Computed values

Calculations on the (H_i–N_P) defect complex in zinc-blende gallium phosphide (charge -1) with r2SCAN meta-GGA yield a mean Bader charge per atom for 3 P atoms lying 4.6 Å from the defect center of -0.81 e.

With r2SCAN meta-GGA, we obtain for the (Si_In–N_P) defect complex in zinc-blende indium phosphide (charge +1) a mean Bader charge per atom for 3 P atoms lying 2.8 Å from the defect center of -1.01 e, a mean Bader charge per atom for 3 In atoms lying 2.9 Å from the defect center of 0.94 e, a mean Bader charge per atom for 6 P atoms lying 4.3 Å from the defect center of -0.82 e, a mean Bader charge per atom for 2 In atoms lying 4.3 Å from the defect center of 0.82 e and a mean Bader charge per atom for 2 In atoms lying 5.1 Å from the defect center of 0.83 e.